With r²SCAN+rVV10, we obtain for the band of the skeletal bend at N bonded to two C and Hf (mixed with the Hf-N stretch of N bonded to two C and Hf; one mode per cell) at the reacting site after the step Hf-O-H* + Hf(NMe2)4 → Hf-O-Hf(NMe2)3* + HNMe2 (earlier: HfCl4 binds at O-H and loses Cl as HCl, then H2O replaces the grafted group's Cl with OH, releasing HCl (three times)) on α-cristobalite SiO2(101) surface with 4.9 single silanol groups per nm² (1.6 nm² per periodic cell) (remark: not checked against measurements; the product may have lower forms) a per-cell infrared absorption intensity for light polarized normal to the surface of 2.1 km/mol.